Computed values

When ordered CuAlTe0.5S1.5 (C2) is calculated with r²SCAN, the mean Bader charge (Cu) is 0.46 e, the mean Bader charge (Al) is 2.26 e, the mean Bader charge (Te) is -1.14 e and the mean Bader charge (S) is -1.43 e. We ran r²SCAN on FePt4 (I4/m) and found that its mean Bader charge (Fe) is 0.99 e and its mean Bader charge (Pt) is -0.25 e.